Calculated properties

- HfB$_{2}$ (space group #191), hafnium-site zinc: RPBE on r2SCAN geometries (remark: not checked against measurements; may not be converged with the cell's size) Zn impurity formation energy, referenced to bulk Zn and bulk Hf 4.38 eV
- NiSi (space group #62), nickel-site hafnium: PBEsol on r2SCAN geometries (remark: not checked against measurements) Hf impurity formation energy, referenced to bulk Hf and bulk Ni 2.39 eV
- V$_{2}$N (space group #162), vanadium-site palladium, rich limits set by the pure elements or spontaneous vacancies, ignoring other compounds: DFT (r2SCAN) (remark: not checked against measurements) defect formation energy of dissolved Pd, V-rich chemical potentials, bulk Pd reference 3.02 eV, defect formation energy of dissolved Pd, N-rich chemical potentials, bulk Pd reference 1.37 eV
- AlSc (space group #221), scandium-site gold, rich limits set by the pure elements or spontaneous vacancies, ignoring other compounds: DFT (r2SCAN) (remark: not checked against measurements) defect formation energy of dissolved Au, Sc-rich chemical potentials, bulk Au reference 0.41 eV, defect formation energy of dissolved Au, Al-rich chemical potentials, bulk Au reference -0.58 eV
- Ta$_{2}$N (space group #162), tantalum-site hafnium, rich limits set by the pure elements or spontaneous vacancies, ignoring other compounds: PBEsol on r2SCAN geometries (remark: not checked against measurements) defect formation energy of dissolved Hf, Ta-rich chemical potentials, bulk Hf reference -0.63 eV, defect formation energy of dissolved Hf, N-rich chemical potentials, bulk Hf reference -2.21 eV
- cobalt interstitial in amorphous Y$_{2}$Si$_{2}$O$_{7}$, charge +1, Fermi level at mid-gap, mean over cells' lowest sites: DFT (r2SCAN) (remark: not checked against measurements; a learned potential made the glass) incorporation energy with respect to bulk Co 1.57 eV, dissolution energy with respect to a free Co atom -3.06 eV
- an extra Zn atom in amorphous Ir45Ta55, relaxed from the largest voids, mean over sites: RPBE on r2SCAN geometries (remark: not checked against measurements; a learned potential made the glass) incorporation energy with respect to bulk Zn 0.28 eV
- cobalt interstitial in amorphous As$_{2}$Se$_{3}$, charge -1, Fermi level at mid-gap, mean over cells' lowest sites: DFT (r2SCAN) (remark: not checked against measurements; a learned potential made the glass; the guest binds to a flaw of the glass in some cells) incorporation energy with respect to bulk Co -0.19 eV, dissolution energy with respect to a free Co atom -4.81 eV
- AlRh (space group #221), rhodium-site molybdenum: DFT (r2SCAN) (remark: not checked against measurements) Mo impurity formation energy, referenced to bulk Mo and bulk Rh 2.25 eV
- an extra Mo atom in amorphous Al2SiO5, charge +1, Fermi level at mid-gap, mean over cells' lowest sites: r2SCAN+rVV10 on r2SCAN geometries (remark: not checked against measurements; a learned potential made the glass) incorporation energy with respect to bulk Mo 3.27 eV, dissolution energy with respect to a free Mo atom -2.71 eV
- a-GeS$_{2}$, one Xe atom, at one cell's lowest site, centred 3.11 Å from the nearest atom of the undisturbed glass, closest contact Xe to Ge 3.43 Å: rev-vdW-DF2 on r2SCAN+rVV10 geometries (remark: not checked against measurements; a learned potential made the glass) E$_{sol}$ (vs. free gas, < 0 if bound) -0.12 eV
- MoSi2 (space group I4/mmm), H trapped at a vacancy of Si, H next to 1 Mo and 4 Si, including the vacancy's formation, H taken from H2 gas, removed Si referred to the pure element: RPBE on rescaled r2SCAN geometries (remark: not checked against measurements; vacancy energies converge slowly with the cell's size in this crystal) E$_{sol}$ (no ZPE) 1.97 eV, energy of dissolution (r2SCAN ZPVE included) 1.99 eV
- an extra Au atom in hydrogenated amorphous silicon nitride (SiN:H) with 20% H, charge 0, mean over cells' lowest sites: HSE06 on r2SCAN geometries (remark: not checked against measurements; the glass is a bond-switching model; the guest binds to a flaw of the glass in some cells) dissolution energy with respect to a free Au atom -0.65 eV
- ZrC (space group #225), manganese interstitial defect: optB86b-vdW on r2SCAN geometries (remark: not checked against measurements) heat of solution of Mn from bulk manganese 5.77 eV
- Nb (space group #229), fluorine interstitial defect, most stable site, F next to 6 Nb, F taken from HF with release of H2: PBEsol on rescaled r2SCAN geometries (remark: not checked against measurements) E$_{sol}$ (no ZPE) 1.08 eV, energy of dissolution (r2SCAN ZPVE included) 1.02 eV
- zinc interstitial in amorphous ZrSiO$_{4}$, charge +2, Fermi level at mid-gap, mean over cells' lowest sites: DFT (r2SCAN) (remark: not checked against measurements; a learned potential made the glass) incorporation energy with respect to bulk Zn -0.82 eV, dissolution energy with respect to a free Zn atom -2.30 eV
- AuAl2 (space group Fm-3m), interstitial S, most stable site, S takes a site of Au and pushes that atom out, S next to 4 Al, host Au displaced off the lattice sites, S taken from H2S with release of H2: DFT (r2SCAN) (remark: not checked against measurements; the lowest interstitial has a host atom off its site, which may take a high barrier to reach; in the undisturbed crystal it would dissolve less, bind to vacancies more strongly and perhaps move faster) E$_{sol}$ (no ZPE) 1.89 eV, solution energy E$_{sol}$ including zero-point energy 1.79 eV
- Al$_{3}$Nb (space group #139), aluminum-site titanium, the lowest of the inequivalent sites, rich limits set by the pure elements or spontaneous vacancies, ignoring other compounds: DFT (r2SCAN) (remark: not checked against measurements) defect formation energy of dissolved Ti, Nb-rich chemical potentials, bulk Ti reference -0.13 eV, defect formation energy of dissolved Ti, Al-rich chemical potentials, bulk Ti reference 0.51 eV
- TiSi (space group #62), silicon-site lithium, rich limits set by the pure elements or spontaneous vacancies, ignoring other compounds: PBEsol on r2SCAN geometries (remark: not checked against measurements) defect formation energy of dissolved Li, Ti-rich chemical potentials, bulk Li reference 0.60 eV, defect formation energy of dissolved Li, Si-rich chemical potentials, bulk Li reference 2.31 eV
- Ta$_{4}$N$_{5}$ (space group #87), nickel interstitial defect: optB86b-vdW on r2SCAN geometries (remark: not checked against measurements) heat of solution of Ni from bulk nickel 1.89 eV
- AlTiN$_{2}$ (space group #141), nitrogen-site iridium, an ordered alloy: RPBE on r2SCAN geometries (remark: not checked against measurements) dissolution energy of Ir with bulk Ir and N$_{2}$ as reference states 7.69 eV
- Ta (space group #229), bromine interstitial defect, most stable site, Br next to 6 Ta, Br taken from Br2 gas: RPBE on rescaled r2SCAN geometries (remark: not checked against measurements) E$_{sol}$ (no ZPE) 4.25 eV, energy of dissolution (r2SCAN ZPVE included) 4.29 eV
- TiSi$_{2}$ (space group #63), silicon-site gallium, the lowest of the inequivalent sites, rich limits set by the pure elements or spontaneous vacancies, ignoring other compounds: optB86b-vdW on r2SCAN geometries (remark: not checked against measurements) defect formation energy of dissolved Ga, Ti-rich chemical potentials, bulk Ga reference -0.80 eV, defect formation energy of dissolved Ga, Si-rich chemical potentials, bulk Ga reference 0.05 eV
- IrSi (space group #62), silicon-site germanium: PBEsol on r2SCAN geometries (remark: not checked against measurements) Ge impurity formation energy, referenced to bulk Ge and bulk Si 0.80 eV
- Nb$_{4}$N$_{3}$ (space group #139), bound H–vacancy pair, with the vacancy on the N site,, the lowest of the inequivalent N sites, H next to 6 Nb, including the vacancy's formation, H taken from H2 gas, removed N referred to the pure element: RPBE on rescaled r2SCAN geometries (remark: not checked against measurements; a site further from the vacancy may bind it more) E$_{sol}$ (no ZPE) 1.48 eV, energy of dissolution (r2SCAN ZPVE included) 1.52 eV
- TaN (space group #187), tantalum-site potassium: RPBE on r2SCAN geometries (remark: not checked against measurements; a structure wasn't relaxed in its final electronic state) K impurity formation energy, referenced to bulk K and bulk Ta 6.96 eV
- IrO$_{2}$ (space group #136), iridium-site tin, rich limits set by the pure elements or spontaneous vacancies, ignoring other compounds: PBEsol on r2SCAN geometries (remark: not checked against measurements) defect formation energy of dissolved Sn, Ir-rich chemical potentials, bulk Sn reference -1.90 eV, defect formation energy of dissolved Sn, O-rich chemical potentials, bulk Sn reference -4.55 eV
- Al$_{3}$Ru$_{2}$ (space group #139), ruthenium-site germanium, rich limits set by the pure elements or spontaneous vacancies, ignoring other compounds: RPBE on r2SCAN geometries (remark: not checked against measurements) defect formation energy of dissolved Ge, Ru-rich chemical potentials, bulk Ge reference 2.29 eV, defect formation energy of dissolved Ge, Al-rich chemical potentials, bulk Ge reference 0.61 eV
- W (space group Pm-3n), interstitial Mn: PBEsol on r2SCAN geometries (remark: not checked against measurements) heat of solution of Mn from bulk manganese 4.80 eV
- a-SiBCN containing 8 at.% H (Si$_{28}$B$_{24}$N$_{54}$C$_{8}$H$_{10}$ cell), one NO molecule, at one cell's lowest site, centred 2.7 Å from the nearest atom of the undisturbed glass, closest contact O to H 2.48 Å: PBE0-D3(BJ) on r2SCAN+rVV10 geometries (remark: not checked against measurements; the glass is a bond-switching model; the search can miss sites where the gas takes an electron or reacts; for the intact gas, which may also react with the glass) E$_{sol}$ (vs. free gas, < 0 if bound) -0.31 eV
- Ni_i in a-Si:H ([H] = 10 at.%), charge -1, Fermi level at mid-gap, mean over cells' lowest sites: DD-PBE0 on r2SCAN geometries (remark: not checked against measurements; a learned potential made the glass; an electronic state is unsure; the glass settled further in some cells) dissolution energy with respect to a free Ni atom -4.31 eV
- silicon interstitial in amorphous Ru$_{46}$W$_{28}$N$_{26}$, relaxed from the largest voids, mean over sites: RPBE on r2SCAN geometries (remark: not checked against measurements; a learned potential made the glass; the glass settled further at some sites) incorporation energy with respect to bulk Si -0.44 eV